First-principles data

| crystal | case | method | longest Mo-Cl bond length within the adsorbate [Å] | Mo-O bond length within the adsorbate [Å] |
|---|---|---|---|---|
| MoOCl4 adsorbate on the Si termination of Mo3Si(110) with an existing N(CH3)2 adlayer (3.0 N(CH3)2 nm⁻²) | periodic surface cell of 1.35 square nanometres | rev-vdW-DF2 | 2.59 | 2.12 |